First-principles data

Task: estimate the r2SCAN meta-GGA result for an O atom (bonded to 3 In; 3.98 Å from the defect) at interstitial H (charge +1; as a hydroxyl; nearest metals Zn at 2.6 Å, Zn at 2.6 Å, In at 2.8 Å, In at 2.9 Å and Ga at 3.2 Å) in amorphous InGaZnO4 of low density (5.24 g/cm³) (remark: such values missed their lab check; a learned potential made the glass).
Answer: quadrupole coupling C_Q of ¹⁷O 5.83 MHz and field-gradient asymmetry η 0.12